Calculated properties

cubic Ac1 Hg2 In1 in No. 225
functional: r2SCAN+rVV10
density: 11.37 g/cm³
energy above competing phases: -8 meV/atom
cohesive energy: 2.54 eV/atom
states at Fermi level: 0.30 per eV per atom

hexagonal Ca1 Hg1 Sn1 in No. 186
functional: r²SCAN
density: 7.56 g/cm³
energy above competing phases: -44 meV/atom
cohesive energy: 2.53 eV/atom
states at Fermi level: 0.12 per eV per atom

monoclinic Mg2 O8 Te3 in No. 15
functional: r²SCAN
density: 4.89 g/cm³
energy above competing phases: -27 meV/atom
cohesive energy: 4.28 eV/atom

Ga4SbP3 in Amm2
functional: r2SCAN+rVV10
density: 4.65 g/cm³
energy above competing phases: 69 meV/atom
cohesive energy: 3.56 eV/atom

LiMgPO4 in Pnma
functional: r2SCAN+rVV10
density: 3.04 g/cm³
energy above competing phases: -24 meV/atom
cohesive energy: 5.44 eV/atom

orthorhombic Ca1 F7 Rb1 Zr1 in No. 63
functional: r²SCAN
density: 3.55 g/cm³
energy above competing phases: -1 meV/atom
cohesive energy: 5.43 eV/atom

rhombohedral C2 Lu1 Mo1 in No. 166
functional: r²SCAN
density: 10.34 g/cm³
energy above competing phases: 86 meV/atom
cohesive energy: 6.64 eV/atom
states at Fermi level: 0.44 per eV per atom

Sc2AsTe in R-3m
functional: r²SCAN
density: 5.29 g/cm³
energy above competing phases: 38 meV/atom
cohesive energy: 4.80 eV/atom
states at Fermi level: 0.47 per eV per atom

orthorhombic Al1 O4 Sb1 in No. 65
functional: r²SCAN
density: 5.77 g/cm³
energy above competing phases: 8 meV/atom
cohesive energy: 5.22 eV/atom

cubic Ge1 Pd1 Se1 in No. 198
functional: LDA
density: 8.02 g/cm³
energy above competing phases: 21 meV/atom
states at Fermi level: 0.09 per eV per atom

monoclinic Co7 Fe3 in No. 12
functional: r²SCAN
density: 8.57 g/cm³
energy above competing phases: 17 meV/atom
cohesive energy: 4.82 eV/atom
states at Fermi level: 0.71 per eV per atom

orthorhombic Be1 O2 Zn1 in No. 33
functional: r²SCAN
density: 4.91 g/cm³
energy above competing phases: 27 meV/atom
cohesive energy: 5.02 eV/atom